Relaxed structures from a DFT study of O3 adsorbed on Ir(111) precovered with 2.5 Me-amd per nm²

They can include metastable forms and reference structures, such as a clean host or a free molecule. Learned potentials proposed many of the starting structures, and made any amorphous part.

A slab (C16H36Ir150N8O3), relaxed in rev-vdW-DF2 with the first 100 atoms held:
213
Lattice="13.643 0 0 -6.8215 11.8152 0 0 0 30" pbc="T T F"
Ir 1.364 0.788 6
Ir 4.093 0.788 6
Ir 6.821 0.788 6
Ir 9.55 0.788 6
Ir 12.279 0.788 6
Ir 0 3.151 6
Ir 2.729 3.151 6
Ir 5.457 3.151 6
Ir 8.186 3.151 6
Ir 10.914 3.151 6
Ir -1.364 5.514 6
Ir 1.364 5.514 6
Ir 4.093 5.514 6
Ir 6.822 5.514 6
Ir 9.55 5.514 6
Ir -2.729 7.877 6
Ir 0 7.877 6
Ir 2.729 7.877 6
Ir 5.457 7.877 6
Ir 8.186 7.877 6
Ir -4.093 10.24 6
Ir -1.364 10.24 6
Ir 1.364 10.24 6
Ir 4.093 10.24 6
Ir 6.822 10.24 6
Ir 0 0 8.228
Ir 2.729 0 8.228
Ir 5.457 0 8.228
Ir 8.186 0 8.228
Ir 10.914 0 8.228
Ir -1.364 2.363 8.228
Ir 1.364 2.363 8.228
Ir 4.093 2.363 8.228
Ir 6.822 2.363 8.228
Ir 9.55 2.363 8.228
Ir -2.729 4.726 8.228
Ir 0 4.726 8.228
Ir 2.729 4.726 8.228
Ir 5.457 4.726 8.228
Ir 8.186 4.726 8.228
Ir -4.093 7.089 8.228
Ir -1.364 7.089 8.228
Ir 1.364 7.089 8.228
Ir 4.093 7.089 8.228
Ir 6.821 7.089 8.228
Ir -5.457 9.452 8.228
Ir -2.729 9.452 8.228
Ir 0 9.452 8.228
Ir 2.729 9.452 8.228
Ir 5.457 9.452 8.228
Ir 0 1.575 10.456
Ir 2.729 1.575 10.456
Ir 5.457 1.575 10.456
Ir 8.186 1.575 10.456
Ir 10.914 1.575 10.456
Ir -1.364 3.938 10.456
Ir 1.364 3.938 10.456
Ir 4.093 3.938 10.456
Ir 6.822 3.938 10.456
Ir 9.55 3.938 10.456
Ir -2.729 6.301 10.456
Ir 0 6.301 10.456
Ir 2.729 6.301 10.456
Ir 5.457 6.301 10.456
Ir 8.186 6.301 10.456
Ir -4.093 8.665 10.456
Ir -1.364 8.665 10.456
Ir 1.364 8.665 10.456
Ir 4.093 8.665 10.456
Ir 6.821 8.665 10.456
Ir -5.457 11.027 10.456
Ir -2.729 11.027 10.456
Ir 0 11.027 10.456
Ir 2.729 11.027 10.456
Ir 5.457 11.027 10.456
Ir 1.364 0.788 12.684
Ir 4.093 0.788 12.684
Ir 6.821 0.788 12.684
Ir 9.55 0.788 12.684
Ir 12.279 0.788 12.684
Ir 0 3.151 12.684
Ir 2.729 3.151 12.684
Ir 5.457 3.151 12.684
Ir 8.186 3.151 12.684
Ir 10.914 3.151 12.684
Ir -1.364 5.514 12.684
Ir 1.364 5.514 12.684
Ir 4.093 5.514 12.684
Ir 6.822 5.514 12.684
Ir 9.55 5.514 12.684
Ir -2.729 7.877 12.684
Ir 0 7.877 12.684
Ir 2.729 7.877 12.684
Ir 5.457 7.877 12.684
Ir 8.186 7.877 12.684
Ir -4.093 10.24 12.684
Ir -1.364 10.24 12.684
Ir 1.364 10.24 12.684
Ir 4.093 10.24 12.684
Ir 6.822 10.24 12.684
Ir 2.732 4.721 14.834
Ir 2.731 0.005 14.902
Ir 8.188 -0.001 14.875
Ir 12.264 2.346 14.905
Ir 1.374 2.359 14.924
Ir 4.077 2.361 14.936
Ir 6.819 2.386 14.913
Ir 9.563 2.355 14.91
Ir -2.727 4.723 14.882
Ir 0.006 4.733 14.919
Ir 8.182 4.724 14.908
Ir -1.347 7.079 14.905
Ir 1.369 7.092 14.922
Ir 4.081 7.084 14.894
Ir 6.812 7.06 14.941
Ir 9.533 7.075 14.906
Ir 0.02 9.444 14.909
Ir 8.184 9.447 14.864
Ir -2.724 9.467 14.901
Ir 5.429 9.46 14.946
Ir -1.379 11.808 14.904
Ir 4.096 11.811 14.907
Ir 6.806 11.805 14.91
Ir 5.468 4.725 14.97
Ir 2.737 9.43 14.952
Ir 9.585 3.936 17.049
Ir 2.711 6.258 17.041
Ir -1.394 8.659 17.038
Ir 6.878 8.695 17.035
Ir -5.462 10.998 17.041
Ir 0.016 1.593 17.052
Ir 5.486 1.574 17.052
Ir 8.185 1.553 17.062
Ir -1.371 3.928 17.056
Ir 1.346 3.926 17.103
Ir 4.086 3.919 17.114
Ir -2.731 6.293 17.057
Ir -4.089 8.67 17.051
Ir 0.017 11.049 17.052
Ir 2.695 11.046 17.052
Ir 2.732 1.53 17.222
Ir 10.918 1.569 17.2
Ir 6.835 3.932 17.19
Ir -0.042 6.326 17.193
Ir 8.204 6.293 17.195
Ir 5.46 6.362 17.154
Ir 1.339 8.674 17.174
Ir 4.118 8.654 17.168
Ir -2.71 11.021 17.183
Ir 5.482 11.049 17.199
O 2.733 4.747 18.444
O 5.118 6.828 19.045
O 4.373 8.074 19.056
N 6.89 4.115 19.237
N 8.126 6.108 19.241
N 0.148 6.449 19.233
N 1.284 8.498 19.223
N -2.763 11.134 19.235
N 5.462 11.271 19.246
N 2.746 1.254 19.275
N 10.934 1.365 19.251
H 5.46 2.591 19.378
H 8.91 8.038 19.404
H -1.203 9.752 19.394
H 1.802 10.511 19.447
H 10.053 3.249 19.454
H -1.225 4.89 19.459
H 7.379 10.494 19.533
H 1.974 3.167 19.612
C 3.294 0.198 19.889
C 11.522 0.347 19.89
C 7.544 5.088 19.883
C 0.848 7.405 19.858
C 10.142 2.314 20.03
C 6.137 3.148 20.04
C 8.743 7.16 20.047
H 6.065 9.366 19.96
C 1.855 9.579 20.03
C -2.025 10.14 20.013
C 6.381 10.422 20.003
C 1.961 2.182 20.086
C -0.447 5.392 20.052
H 0.904 1.855 20.156
H 9.114 1.938 20.2
H 0.296 4.628 20.341
H -2.659 9.278 20.293
H 2.915 9.385 20.27
H -3.911 6.847 20.437
H 6.803 2.409 20.525
H 5.519 3.65 20.804
H 8.095 7.469 20.883
H -1.583 10.582 20.922
H 10.615 2.552 20.997
H -0.92 5.803 20.961
H 1.285 9.732 20.962
H 2.378 2.297 21.098
H 6.482 10.741 21.051
C 1.18 7.233 21.324
C 11.264 0.173 21.375
C 7.64 5.032 21.392
C -3.81 11.783 21.36
H 2.144 7.703 21.548
H 1.981 0.255 21.601
H 10.226 0.444 21.607
H 1.259 6.171 21.578
H -3.691 10.726 21.617
H 8.6 5.432 21.737
H 4.587 10.946 21.674
H 7.553 4.004 21.758
H 6.837 5.628 21.857
H 3.684 0.553 22.009
H 11.919 0.808 21.994
H 0.416 7.684 21.98

A slab (C16H36Ir150N8O3), relaxed in rev-vdW-DF2 with the first 100 atoms held:
213
Lattice="13.643 0 0 -6.8215 11.8152 0 0 0 30" pbc="T T F"
Ir 1.364 0.788 6
Ir 4.093 0.788 6
Ir 6.821 0.788 6
Ir 9.55 0.788 6
Ir 12.279 0.788 6
Ir 0 3.151 6
Ir 2.729 3.151 6
Ir 5.457 3.151 6
Ir 8.186 3.151 6
Ir 10.914 3.151 6
Ir -1.364 5.514 6
Ir 1.364 5.514 6
Ir 4.093 5.514 6
Ir 6.822 5.514 6
Ir 9.55 5.514 6
Ir -2.729 7.877 6
Ir 0 7.877 6
Ir 2.729 7.877 6
Ir 5.457 7.877 6
Ir 8.186 7.877 6
Ir -4.093 10.24 6
Ir -1.364 10.24 6
Ir 1.364 10.24 6
Ir 4.093 10.24 6
Ir 6.822 10.24 6
Ir 0 0 8.228
Ir 2.729 0 8.228
Ir 5.457 0 8.228
Ir 8.186 0 8.228
Ir 10.914 0 8.228
Ir -1.364 2.363 8.228
Ir 1.364 2.363 8.228
Ir 4.093 2.363 8.228
Ir 6.822 2.363 8.228
Ir 9.55 2.363 8.228
Ir -2.729 4.726 8.228
Ir 0 4.726 8.228
Ir 2.729 4.726 8.228
Ir 5.457 4.726 8.228
Ir 8.186 4.726 8.228
Ir -4.093 7.089 8.228
Ir -1.364 7.089 8.228
Ir 1.364 7.089 8.228
Ir 4.093 7.089 8.228
Ir 6.821 7.089 8.228
Ir -5.457 9.452 8.228
Ir -2.729 9.452 8.228
Ir 0 9.452 8.228
Ir 2.729 9.452 8.228
Ir 5.457 9.452 8.228
Ir 0 1.575 10.456
Ir 2.729 1.575 10.456
Ir 5.457 1.575 10.456
Ir 8.186 1.575 10.456
Ir 10.914 1.575 10.456
Ir -1.364 3.938 10.456
Ir 1.364 3.938 10.456
Ir 4.093 3.938 10.456
Ir 6.822 3.938 10.456
Ir 9.55 3.938 10.456
Ir -2.729 6.301 10.456
Ir 0 6.301 10.456
Ir 2.729 6.301 10.456
Ir 5.457 6.301 10.456
Ir 8.186 6.301 10.456
Ir -4.093 8.665 10.456
Ir -1.364 8.665 10.456
Ir 1.364 8.665 10.456
Ir 4.093 8.665 10.456
Ir 6.821 8.665 10.456
Ir -5.457 11.027 10.456
Ir -2.729 11.027 10.456
Ir 0 11.027 10.456
Ir 2.729 11.027 10.456
Ir 5.457 11.027 10.456
Ir 1.364 0.788 12.684
Ir 4.093 0.788 12.684
Ir 6.821 0.788 12.684
Ir 9.55 0.788 12.684
Ir 12.279 0.788 12.684
Ir 0 3.151 12.684
Ir 2.729 3.151 12.684
Ir 5.457 3.151 12.684
Ir 8.186 3.151 12.684
Ir 10.914 3.151 12.684
Ir -1.364 5.514 12.684
Ir 1.364 5.514 12.684
Ir 4.093 5.514 12.684
Ir 6.822 5.514 12.684
Ir 9.55 5.514 12.684
Ir -2.729 7.877 12.684
Ir 0 7.877 12.684
Ir 2.729 7.877 12.684
Ir 5.457 7.877 12.684
Ir 8.186 7.877 12.684
Ir -4.093 10.24 12.684
Ir -1.364 10.24 12.684
Ir 1.364 10.24 12.684
Ir 4.093 10.24 12.684
Ir 6.822 10.24 12.684
Ir 1.358 2.368 14.84
Ir 0.012 0.001 14.931
Ir 2.733 0.011 14.895
Ir 6.803 2.342 14.903
Ir -1.354 2.378 14.93
Ir 4.097 2.359 14.917
Ir 9.553 2.377 14.907
Ir -0.009 4.716 14.926
Ir 2.733 4.719 14.923
Ir 5.44 4.717 14.901
Ir 8.196 4.717 14.898
Ir 10.914 4.721 14.901
Ir -4.093 7.107 14.897
Ir -1.361 7.094 14.875
Ir 1.366 7.11 14.912
Ir 4.095 7.09 14.882
Ir 6.826 7.109 14.9
Ir 0.011 9.445 14.911
Ir 5.472 9.448 14.916
Ir -5.46 9.476 14.942
Ir 2.731 9.455 14.906
Ir 1.378 11.803 14.908
Ir 4.081 11.804 14.91
Ir 5.434 0 14.952
Ir -2.748 9.471 14.952
Ir 2.709 1.619 17.03
Ir 8.183 1.57 17.043
Ir 10.921 1.551 17.049
Ir 6.834 3.95 17.036
Ir -2.709 6.315 17.033
Ir 8.174 6.263 17.039
Ir -0.039 1.566 17.137
Ir 1.356 3.977 17.102
Ir -0.01 6.305 17.059
Ir 2.734 6.317 17.059
Ir 5.455 6.309 17.061
Ir 4.106 8.639 17.051
Ir -1.346 8.655 17.06
Ir -0.011 11.023 17.051
Ir 5.444 11.034 17.066
Ir 5.468 1.591 17.172
Ir 9.53 3.925 17.176
Ir -1.406 3.956 17.236
Ir 4.126 3.967 17.19
Ir -4.094 8.576 17.171
Ir 6.817 8.641 17.196
Ir 1.361 8.675 17.214
Ir -5.45 11.03 17.154
Ir -2.769 11.011 17.177
Ir 2.714 11.027 17.199
O 1.379 2.347 18.419
O -4.867 11.175 19.038
O -3.423 11.169 19.057
N 5.354 1.725 19.218
N 4.156 3.737 19.232
N 9.629 3.961 19.228
N -4.306 8.399 19.208
N 7.016 8.682 19.238
N -1.675 4.029 19.29
N 1.481 8.853 19.267
N 2.619 10.9 19.253
H 6.837 0.268 19.43
H 10.011 1.091 19.411
H 7.602 3.464 19.377
H 0.161 7.248 19.441
H 3.537 5.716 19.469
H -2.541 7.314 19.457
H 4.946 8.54 19.472
H 0.367 3.694 19.605
C 4.628 2.651 19.855
C 10.777 4.123 19.893
C 8.2 8.674 19.86
C 2.125 9.839 19.902
C 9.993 0.187 20.04
C 6.016 0.697 20.024
C 8.38 3.949 19.988
C -3.107 8.101 19.984
C 5.816 8.916 20.034
C -0.492 4.092 20.148
C 3.542 4.782 20.05
C 0.862 7.806 20.078
H -2.452 8.989 20.062
H 8.026 4.974 20.212
H 5.656 9.998 20.21
H 2.494 4.541 20.305
H -1.499 11.695 20.287
H -0.259 5.132 20.442
H 4.214 11.805 20.355
H 1.608 7.083 20.458
H 9.376 0.407 20.928
H 6.451 1.125 20.944
H 8.476 3.376 20.926
H 0.295 8.225 20.927
H 4.112 4.96 20.977
H -3.347 7.726 20.991
H 5.853 8.386 21.001
H -0.62 3.481 21.056
C 4.312 2.445 21.32
C 8.26 9.02 21.332
C 10.724 4.451 21.372
C 2.312 9.744 21.402
H 4.238 1.374 21.541
H 3.35 2.904 21.573
H 9.801 4.987 21.616
H -4.409 9.455 21.577
H 7.498 9.77 21.569
H -2.075 5.089 21.658
H 2.394 8.698 21.719
H 3.224 10.262 21.716
H 1.464 10.192 21.948
H 5.082 2.881 21.979
H 10.765 3.543 21.996
H 8.091 8.144 21.981

A slab (C16H36Ir150N8O3), relaxed in rev-vdW-DF2 with the first 100 atoms held:
213
Lattice="13.643 0 0 -6.8215 11.8152 0 0 0 30" pbc="T T F"
Ir 1.364 0.788 6
Ir 4.093 0.788 6
Ir 6.821 0.788 6
Ir 9.55 0.788 6
Ir 12.279 0.788 6
Ir 0 3.151 6
Ir 2.729 3.151 6
Ir 5.457 3.151 6
Ir 8.186 3.151 6
Ir 10.914 3.151 6
Ir -1.364 5.514 6
Ir 1.364 5.514 6
Ir 4.093 5.514 6
Ir 6.822 5.514 6
Ir 9.55 5.514 6
Ir -2.729 7.877 6
Ir 0 7.877 6
Ir 2.729 7.877 6
Ir 5.457 7.877 6
Ir 8.186 7.877 6
Ir -4.093 10.24 6
Ir -1.364 10.24 6
Ir 1.364 10.24 6
Ir 4.093 10.24 6
Ir 6.822 10.24 6
Ir 0 0 8.228
Ir 2.729 0 8.228
Ir 5.457 0 8.228
Ir 8.186 0 8.228
Ir 10.914 0 8.228
Ir -1.364 2.363 8.228
Ir 1.364 2.363 8.228
Ir 4.093 2.363 8.228
Ir 6.822 2.363 8.228
Ir 9.55 2.363 8.228
Ir -2.729 4.726 8.228
Ir 0 4.726 8.228
Ir 2.729 4.726 8.228
Ir 5.457 4.726 8.228
Ir 8.186 4.726 8.228
Ir -4.093 7.089 8.228
Ir -1.364 7.089 8.228
Ir 1.364 7.089 8.228
Ir 4.093 7.089 8.228
Ir 6.821 7.089 8.228
Ir -5.457 9.452 8.228
Ir -2.729 9.452 8.228
Ir 0 9.452 8.228
Ir 2.729 9.452 8.228
Ir 5.457 9.452 8.228
Ir 0 1.575 10.456
Ir 2.729 1.575 10.456
Ir 5.457 1.575 10.456
Ir 8.186 1.575 10.456
Ir 10.914 1.575 10.456
Ir -1.364 3.938 10.456
Ir 1.364 3.938 10.456
Ir 4.093 3.938 10.456
Ir 6.822 3.938 10.456
Ir 9.55 3.938 10.456
Ir -2.729 6.301 10.456
Ir 0 6.301 10.456
Ir 2.729 6.301 10.456
Ir 5.457 6.301 10.456
Ir 8.186 6.301 10.456
Ir -4.093 8.665 10.456
Ir -1.364 8.665 10.456
Ir 1.364 8.665 10.456
Ir 4.093 8.665 10.456
Ir 6.821 8.665 10.456
Ir -5.457 11.027 10.456
Ir -2.729 11.027 10.456
Ir 0 11.027 10.456
Ir 2.729 11.027 10.456
Ir 5.457 11.027 10.456
Ir 1.364 0.788 12.684
Ir 4.093 0.788 12.684
Ir 6.821 0.788 12.684
Ir 9.55 0.788 12.684
Ir 12.279 0.788 12.684
Ir 0 3.151 12.684
Ir 2.729 3.151 12.684
Ir 5.457 3.151 12.684
Ir 8.186 3.151 12.684
Ir 10.914 3.151 12.684
Ir -1.364 5.514 12.684
Ir 1.364 5.514 12.684
Ir 4.093 5.514 12.684
Ir 6.822 5.514 12.684
Ir 9.55 5.514 12.684
Ir -2.729 7.877 12.684
Ir 0 7.877 12.684
Ir 2.729 7.877 12.684
Ir 5.457 7.877 12.684
Ir 8.186 7.877 12.684
Ir -4.093 10.24 12.684
Ir -1.364 10.24 12.684
Ir 1.364 10.24 12.684
Ir 4.093 10.24 12.684
Ir 6.822 10.24 12.684
Ir 8.192 0.012 14.901
Ir -1.358 2.364 14.873
Ir 1.369 2.382 14.894
Ir 4.091 2.388 14.898
Ir 6.84 2.353 14.902
Ir 9.548 2.361 14.899
Ir 0.022 4.725 14.912
Ir 5.438 4.725 14.909
Ir 8.199 4.717 14.903
Ir 10.899 4.714 14.907
Ir -4.092 7.088 14.873
Ir -1.359 7.104 14.906
Ir 6.81 7.11 14.908
Ir 0.003 9.433 14.939
Ir 5.437 9.443 14.948
Ir 8.169 9.445 14.902
Ir -2.728 9.455 14.898
Ir -4.08 11.806 14.896
Ir -1.383 11.804 14.892
Ir 4.112 11.805 14.904
Ir 6.813 11.802 14.896
Ir 2.729 4.755 14.952
Ir 1.386 7.107 14.974
Ir 4.07 7.103 14.973
Ir 2.73 9.429 14.969
Ir 2.722 1.541 17.033
Ir 5.453 1.578 17.04
Ir 10.943 1.589 17.046
Ir 6.812 3.963 17.043
Ir -4.113 8.64 17.042
Ir -5.424 11.049 17.043
Ir 0.003 11.084 17.031
Ir 0 1.575 17.052
Ir -1.377 3.932 17.058
Ir -2.743 6.3 17.058
Ir -0.071 6.262 17.062
Ir 5.516 6.272 17.066
Ir 8.188 6.296 17.053
Ir 2.736 11.103 17.052
Ir 8.182 1.591 17.195
Ir 1.344 3.893 17.185
Ir 4.099 3.901 17.175
Ir 9.541 3.936 17.203
Ir 2.708 6.311 17.216
Ir -1.409 8.66 17.174
Ir 1.322 8.71 17.191
Ir 4.095 8.672 17.205
Ir 6.863 8.68 17.181
Ir -2.727 11.032 17.18
Ir 5.491 11.063 17.176
O 2.714 6.404 18.999
O 4.007 8.633 18.986
O 1.387 8.908 18.966
N 8.262 1.714 19.246
N 1.573 3.816 19.225
N 3.919 3.855 19.216
N -1.54 8.797 19.225
N 6.82 8.901 19.221
N -2.63 10.871 19.231
N 5.612 10.912 19.218
N 9.443 3.737 19.258
H 6.797 0.234 19.423
H 11.676 1.032 19.433
H 3.608 1.055 19.421
H -0.447 3.34 19.447
H 5.968 3.496 19.428
H 10.137 5.694 19.445
H -0.282 7.13 19.408
H 8.259 7.407 19.446
C 8.936 2.671 19.893
C 2.747 3.974 19.855
C -2.171 9.785 19.868
C 6.092 9.833 19.852
C 3.61 0.137 20.026
C 11.731 0.099 20.014
C 7.625 0.648 20.02
C 0.364 3.783 20.044
C 5.142 3.932 20.01
C -0.99 7.702 20.026
C 7.443 7.857 20.029
C 10.042 4.794 20.07
H 5.409 4.983 20.234
H 1.497 11.626 20.224
H 3.874 11.592 20.233
H 0.046 4.801 20.338
H 6.724 7.052 20.274
H -4.263 11.737 20.298
H -2.585 4.525 20.414
H -1.786 7.01 20.358
H 4.195 0.336 20.94
H 0.499 3.167 20.949
H 9.417 5.046 20.944
H -0.427 8.073 20.895
H 12.258 0.316 20.959
H 7.201 1.022 20.966
H 5.055 3.367 20.954
H 7.873 8.261 20.962
C 2.751 4.293 21.332
C 5.802 9.663 21.326
C 9.152 2.539 21.387
C -2.391 9.662 21.361
H 1.839 4.831 21.611
H 3.598 4.944 21.573
H -2.508 8.612 21.65
H 5.783 8.601 21.591
H 4.815 10.072 21.565
H 9.179 1.486 21.684
H 10.103 2.996 21.682
H -3.295 10.198 21.67
H -1.54 10.071 21.931
H 8.351 3.033 21.962
H 2.822 3.385 21.955
H 6.551 10.168 21.96

A slab (C16H36Ir150N8O3), relaxed in rev-vdW-DF2 with the first 100 atoms held:
213
Lattice="13.643 0 0 -6.8215 11.8152 0 0 0 30" pbc="T T F"
Ir 1.364 0.788 6
Ir 4.093 0.788 6
Ir 6.821 0.788 6
Ir 9.55 0.788 6
Ir 12.279 0.788 6
Ir 0 3.151 6
Ir 2.729 3.151 6
Ir 5.457 3.151 6
Ir 8.186 3.151 6
Ir 10.914 3.151 6
Ir -1.364 5.514 6
Ir 1.364 5.514 6
Ir 4.093 5.514 6
Ir 6.822 5.514 6
Ir 9.55 5.514 6
Ir -2.729 7.877 6
Ir 0 7.877 6
Ir 2.729 7.877 6
Ir 5.457 7.877 6
Ir 8.186 7.877 6
Ir -4.093 10.24 6
Ir -1.364 10.24 6
Ir 1.364 10.24 6
Ir 4.093 10.24 6
Ir 6.822 10.24 6
Ir 0 0 8.228
Ir 2.729 0 8.228
Ir 5.457 0 8.228
Ir 8.186 0 8.228
Ir 10.914 0 8.228
Ir -1.364 2.363 8.228
Ir 1.364 2.363 8.228
Ir 4.093 2.363 8.228
Ir 6.822 2.363 8.228
Ir 9.55 2.363 8.228
Ir -2.729 4.726 8.228
Ir 0 4.726 8.228
Ir 2.729 4.726 8.228
Ir 5.457 4.726 8.228
Ir 8.186 4.726 8.228
Ir -4.093 7.089 8.228
Ir -1.364 7.089 8.228
Ir 1.364 7.089 8.228
Ir 4.093 7.089 8.228
Ir 6.821 7.089 8.228
Ir -5.457 9.452 8.228
Ir -2.729 9.452 8.228
Ir 0 9.452 8.228
Ir 2.729 9.452 8.228
Ir 5.457 9.452 8.228
Ir 0 1.575 10.456
Ir 2.729 1.575 10.456
Ir 5.457 1.575 10.456
Ir 8.186 1.575 10.456
Ir 10.914 1.575 10.456
Ir -1.364 3.938 10.456
Ir 1.364 3.938 10.456
Ir 4.093 3.938 10.456
Ir 6.822 3.938 10.456
Ir 9.55 3.938 10.456
Ir -2.729 6.301 10.456
Ir 0 6.301 10.456
Ir 2.729 6.301 10.456
Ir 5.457 6.301 10.456
Ir 8.186 6.301 10.456
Ir -4.093 8.665 10.456
Ir -1.364 8.665 10.456
Ir 1.364 8.665 10.456
Ir 4.093 8.665 10.456
Ir 6.821 8.665 10.456
Ir -5.457 11.027 10.456
Ir -2.729 11.027 10.456
Ir 0 11.027 10.456
Ir 2.729 11.027 10.456
Ir 5.457 11.027 10.456
Ir 1.364 0.788 12.684
Ir 4.093 0.788 12.684
Ir 6.821 0.788 12.684
Ir 9.55 0.788 12.684
Ir 12.279 0.788 12.684
Ir 0 3.151 12.684
Ir 2.729 3.151 12.684
Ir 5.457 3.151 12.684
Ir 8.186 3.151 12.684
Ir 10.914 3.151 12.684
Ir -1.364 5.514 12.684
Ir 1.364 5.514 12.684
Ir 4.093 5.514 12.684
Ir 6.822 5.514 12.684
Ir 9.55 5.514 12.684
Ir -2.729 7.877 12.684
Ir 0 7.877 12.684
Ir 2.729 7.877 12.684
Ir 5.457 7.877 12.684
Ir 8.186 7.877 12.684
Ir -4.093 10.24 12.684
Ir -1.364 10.24 12.684
Ir 1.364 10.24 12.684
Ir 4.093 10.24 12.684
Ir 6.822 10.24 12.684
Ir 5.482 0 14.943
Ir -1.362 2.381 14.906
Ir 1.369 2.39 14.899
Ir 4.107 2.355 14.905
Ir 6.816 2.359 14.921
Ir 9.548 2.357 14.873
Ir -2.713 4.717 14.906
Ir -0.001 4.724 14.896
Ir 2.716 4.741 14.942
Ir 5.471 4.721 14.913
Ir 8.165 4.717 14.906
Ir -1.367 7.11 14.906
Ir 1.358 7.083 14.877
Ir 6.813 7.105 14.922
Ir 9.544 7.086 14.876
Ir -2.708 9.445 14.904
Ir 0.015 9.45 14.94
Ir 5.437 9.437 14.949
Ir 8.167 9.446 14.9
Ir -4.089 11.813 14.866
Ir 1.353 11.799 14.908
Ir 4.111 11.798 14.909
Ir 6.808 11.806 14.897
Ir 4.075 7.101 14.972
Ir 2.736 9.425 14.958
Ir 0.018 1.561 17.038
Ir 2.715 1.557 17.045
Ir 4.09 3.945 17.047
Ir 9.548 3.93 17.048
Ir -0.067 6.285 17.022
Ir -2.773 11.03 17.046
Ir -5.413 11.056 17.046
Ir 8.235 1.573 17.058
Ir 10.887 1.582 17.051
Ir -2.758 6.295 17.053
Ir 5.486 6.253 17.075
Ir 8.197 6.3 17.06
Ir 1.368 8.611 17.131
Ir -4.101 8.653 17.053
Ir 2.733 11.075 17.059
Ir 5.423 1.587 17.18
Ir -1.375 3.926 17.192
Ir 1.349 3.918 17.18
Ir 6.806 3.913 17.231
Ir 2.697 6.296 17.173
Ir -1.393 8.671 17.18
Ir 4.107 8.673 17.198
Ir 6.865 8.686 17.175
Ir 0.008 11.018 17.184
Ir 5.495 11.079 17.169
O 2.225 6.777 19.043
O 1.535 8.036 19.024
O 4.062 8.683 18.982
N 5.366 1.741 19.233
N -1.161 3.939 19.246
N 1.181 3.952 19.229
N -1.292 8.856 19.227
N 6.791 8.907 19.214
N 0.089 10.743 19.224
N 5.706 10.983 19.203
N 6.791 3.595 19.278
H 12.137 1.208 19.397
H 3.221 3.542 19.398
H -2.422 11.706 19.391
H 7.935 0.737 19.458
H 10.477 3.415 19.462
H 8.421 4.881 19.474
H 8.013 7.239 19.454
H -2.86 7.5 19.466
C 6.129 9.886 19.843
C 5.999 2.711 19.899
C 0.016 4.058 19.876
C -0.46 9.696 19.855
C 12.064 0.295 20.006
C 4.517 0.814 19.979
C 2.407 3.931 20.028
C -1.98 7.846 20.027
C 7.24 7.781 20.017
C 0.999 11.594 19.985
H 3.502 1.224 20.136
C 11.266 3.902 20.053
C 7.687 4.386 20.121
H 2.003 11.131 20.059
H -1.328 6.969 20.205
H 6.402 7.082 20.204
H 11.005 0.177 20.305
H -2.736 4.918 20.308
H 2.696 4.943 20.359
H 7.149 5.168 20.683
H 8.232 3.746 20.838
H 12.685 0.438 20.906
H 2.304 3.267 20.903
H 4.959 0.541 20.95
H 11.403 3.322 20.981
H 7.677 8.101 20.978
H -2.328 8.251 20.992
H 0.619 11.799 21.001
C -0.099 9.446 21.302
C 5.848 9.745 21.322
C 5.811 2.823 21.398
C 0.038 4.338 21.363
H 0.964 9.659 21.459
H 0.897 4.97 21.616
H -0.26 8.398 21.569
H 5.593 8.705 21.551
H 4.993 10.362 21.613
H 4.788 2.55 21.68
H 5.991 3.847 21.741
H -0.87 4.863 21.679
H 6.5 2.158 21.946
H 6.713 10.035 21.941
H 0.114 3.41 21.954
H -0.685 10.076 21.993
